At the HSE06 on r2SCAN geometries level, an O atom (bonded to 1 In, 1 Ga and 1 Zn; 2.71 Å from the defect) at an O vacancy holding one H (charge +1; as H on metal; the missing O was bonded to 2 In, 1 Ga and 1 Zn; nearest metals Ga at 1.6 Å, Zn at 2.0 Å, In at 2.2 Å, In at 2.6 Å and Zn at 3.3 Å) in amorphous InGaZnO4 (cooled at 3 K/ps) (remark: such values missed their lab check; a learned potential made the glass) shows a ¹⁷O quadrupole coupling constant (C_Q) of 5.29 MHz.
At the DFT-HSE06 level, the V_Hf center (V = vanadium) in free-standing monolayer HfS2 (1T polytype) (remark: a hybrid suits the metal reservoir poorly; a lower bound, as the guest's own compounds aren't counted; not checked against measurements) shows an E_f (q = 0, Hf-rich, μ_V = μ(bcc V)) of 2.60 eV and an E_f (q = 0, S-rich, μ_V = μ(bcc V)) of -2.72 eV.
At the RPBE level, Al at the Σ19 (116)[1-10] symmetric tilt grain boundary in bcc Mo (A = 0.61 nm² per solute) (remark: only its sign in r2SCAN was checked against measurements) shows a free-surface minus interface segregation energy per solute atom (Rice-Wang, negative = embrittling), with the solute at its as-cleaved surface site of -0.46 eV.
At the r2SCAN+rVV10 on rev-vdW-DF2 geometries level, an ordered monolayer of the thiol C2H6S (R-SH → RS* + ½ H2, R = ethyl) on bare Au(111) (3.92 molecules per nm², 2 per cell) (remark: this kind of calculation missed its lab check; without the metal adatoms that real thiolates bind; such changes were mostly too negative; without the herringbone reconstruction) shows a ΔΦ of -1.32 eV.
According to RPBE//r2SCAN+rVV10, the reaction SiH4(g) + Cl* → H* + SiH3Cl(g) (exchange with a surface group; the two bonds swap partners) at a surface Si atom on Cl-covered Si(001)-2×1, strained by +1.5% in its plane (2.44 nm² cell) (remark: not checked against measurements) has a ΔE_ads before reaction (negative if bound) of 0.08 eV, an E(separated products) − E(separated reactants) of -0.16 eV, an energy of reaction from isolated reactants to adsorbed products, before any product desorbs of 0.74 eV and a ΔE_des of the gaseous product of -0.90 eV.
According to r2SCAN on r2SCAN+rVV10 geometries, a Br atom (no bond to the surface; accepting 3 H bonds from N) of reacted HBr (split into Br (with no bond to the surface) and H (on N)) on a-Si3N4 with 4.3 NH2 sites and 4.3 NH sites per nm² of surface (surface coverage 0.86 nm⁻²) (remark: one small patch, and a learned potential made the glass; the surface is metastable, as it has a lower form; other products may be lower) has a Q_Bader of Br (ground state) of -0.78 e, a Bader charge of Br with the core hole (hole charge included) of 0.04 e and an increase in the adsorbate's Bader electron population with the core hole (an overestimate of the charge transfer) of 0.18.
At the DFT-HSE06 level, the point defect Se_N in wurtzite aluminum nitride (lowest-energy configuration for each charge state) (remark: not checked against measurements) shows a hydrostatic strain-induced shift in formation energy for charge state q = +1 at ΔV/V = -1.5%, with EF at the valence band maximum of 313 meV, a hydrostatic strain-induced shift in formation energy for charge state q = +1 at ΔV/V = +1.5%, with EF at the valence band maximum of -305 meV, a change in defect formation energy at -2% biaxial strain in the (001) plane for charge state +1, with the Fermi level at the VBM of 461 meV, a change in defect formation energy at +2% biaxial strain in the (001) plane for charge state +1, with the Fermi level at the VBM of -439 meV, an E_form(ε = -1%) − E_form(ε = 0), uniaxial σ ∥ [100], q = +1, EF = EV, lowest-energy orientation of 75 meV and an E_form(ε = +1%) − E_form(ε = 0), uniaxial σ ∥ [100], q = +1, EF = EV, lowest-energy orientation of -78 meV.
At the rev-vdW-DF2//r2SCAN+rVV10 level, SiMe4 adsorbed on hydroxylated hexagonal La2O3(0001), with 10.0 OH per nm² (coverage 0.83 per nm², intact) (remark: not checked against measurements; one of several forms of this termination; the surface is metastable, as it has a lower form) shows an adsorption energy (negative if bound) of -0.41 eV.